{"formula": "trigonal Hf4In2BN", "sg": "P-3m1", "xc": "HSEsol", "N(E) within ~0.4 eV of EF [states/eV per atom]": 0.291}
{"formula": "Mn3Ge", "sg": "I4/mmm", "case": "neutral Mn vacancy (site 2 of 2), 32-atom cell", "xc": "BLYP", "N(E) within ~0.4 eV of EF [states/eV per atom]": 0.794, "spin polarization ratio near the Fermi energy [%]": -32.82, "total spin magnetic moment of the cell [μB]": 5.781, "largest local magnetic moment (spin contribution) [μB]": 2.587}
{"formula": "hexagonal Pd5AuIn3", "sg": "P6_3/mcm", "case": "zinc incorporated on the palladium sublattice (14-fold site), 1 in every 20 substituted", "xc": "LDA", "N(E) within ~0.4 eV of EF [states/eV per atom]": 0.360}
{"formula": "AuBiOS", "sg": "Cmme", "xc": "r2SCAN+D4", "N(E) within ~0.4 eV of EF [states/eV per atom]": 0.044}
{"formula": "orthorhombic Rh5Al", "sg": "Cmmm", "xc": "r2SCAN+rVV10+SOC", "N(E) within ~0.4 eV of EF [states/eV per atom]": 1.075}
{"formula": "monoclinic Mo3Al8", "sg": "C2/m", "case": "gold incorporated on the molybdenum sublattice (11-fold site), 16.7% Au doping", "xc": "LDA", "N(E) within ~0.4 eV of EF [states/eV per atom]": 0.330}
{"formula": "SrYZn2Ga2", "sg": "C2/m", "case": "La substituting for Sr, 1 in 4", "xc": "r2SCAN+SOC", "N(E) within ~0.4 eV of EF [states/eV per atom]": 0.382}
{"formula": "monoclinic CoPtCu4Al", "sg": "Pm", "xc": "PBEsol", "N(E) within ~0.4 eV of EF [states/eV per atom]": 0.607, "spin polarization ratio near the Fermi energy [%]": -36.30, "largest local magnetic moment (spin contribution) [μB]": 1.665, "excess enthalpy over a mechanical mixture of R3m Pt2Cu4Al and R3m Co2Cu4Al [meV/atom]": -4.329}
{"formula": "ScGeSe", "sg": "P4/nmm", "xc": "HSE06", "N(E) within ~0.4 eV of EF [states/eV per atom]": 0.265}
{"formula": "Cu3AgSb4", "sg": "Cm", "xc": "HSE06", "N(E) within ~0.4 eV of EF [states/eV per atom]": 0.327}
{"formula": "monoclinic NbPt7", "sg": "C2/m", "case": "neutral vacant platinum site (next to 1 Nb and 11 Pt), supercell size: 32 atoms", "xc": "r²SCAN", "N(E) within ~0.4 eV of EF [states/eV per atom]": 0.800}
{"formula": "tetragonal Ca2Au3InGa4", "sg": "P-4m2", "case": "thallium incorporated on the indium sublattice, 1 in every 4 substituted", "xc": "v2-sregTM", "N(E) within ~0.4 eV of EF [states/eV per atom]": 0.382}
{"formula": "cubic TiCr2", "sg": "Fd-3m", "xc": "HSE06", "N(E) within ~0.4 eV of EF [states/eV per atom]": 0.380}
{"formula": "Ba3CoTa2O9", "sg": "P-3m1", "xc": "LDA", "N(E) within ~0.4 eV of EF [states/eV per atom]": 0.235, "spin polarization ratio near the Fermi energy [%]": -95.36, "largest local magnetic moment (spin contribution) [μB]": 2.552}
{"formula": "CsKAg2F6", "sg": "I422", "xc": "LDA (VWN)", "N(E) within ~0.4 eV of EF [states/eV per atom]": 0.262}
{"formula": "MgPtGa3", "sg": "I4mm", "case": "Li substituting for Mg, 20% Li", "xc": "HSEsol", "N(E) within ~0.4 eV of EF [states/eV per atom]": 0.304}
{"formula": "tetragonal Co5NiSe8", "sg": "I-4m2", "case": "neutral vacant selenium site (next to 4 Co), supercell size: 28 atoms", "xc": "r²SCAN", "remark": "doubtful", "N(E) within ~0.4 eV of EF [states/eV per atom]": 0.540, "spin polarization ratio near the Fermi energy [%]": 3.34, "largest local magnetic moment (spin contribution) [μB]": 1.855}
{"formula": "hexagonal LaIr3Zn2", "sg": "P6/mmm", "case": "neutral vacant iridium site, supercell size: 36 atoms", "xc": "vdW-DF-C09", "N(E) within ~0.4 eV of EF [states/eV per atom]": 0.738}
{"formula": "tetragonal CaY2AlO", "sg": "P4/mmm", "case": "neutral vacant calcium site, supercell size: 30 atoms", "xc": "HISS", "N(E) within ~0.4 eV of EF [states/eV per atom]": 0.310}
{"formula": "orthorhombic CuGe3As4", "sg": "Pmn2_1", "xc": "SCAN+rVV10", "N(E) within ~0.4 eV of EF [states/eV per atom]": 0.346}
{"formula": "tetragonal AgGa2Se4", "sg": "I-4", "case": "zinc incorporated on the gallium sublattice (site 2 of 2), 1 in every 10 substituted", "xc": "HSE06", "remark": "doubtful: it relaxed to a cell whose proportions differ from the given one's by over 8%", "N(E) within ~0.4 eV of EF [states/eV per atom]": 0.486}
{"formula": "monoclinic IrPt4Pd3", "sg": "C2/m", "case": "silver incorporated on the palladium sublattice (next to 4 Pd and 8 Pt), 1 in every 12 substituted", "xc": "PBEsol", "N(E) within ~0.4 eV of EF [states/eV per atom]": 1.408}
{"formula": "Sn3CuO4", "case": "phosphorus incorporated on the oxygen sublattice (next to 4 Sn) in a sheet, 1 in every 16 substituted", "xc": "HSE06", "N(E) within ~0.4 eV of EF [states/eV per atom]": 0.231}
{"formula": "orthorhombic AuAg4Al", "sg": "Cmmm", "case": "neutral vacant silver site (site 1 of 2), supercell size: 36 atoms", "xc": "r2SCAN+D4+SOC", "N(E) within ~0.4 eV of EF [states/eV per atom]": 0.290}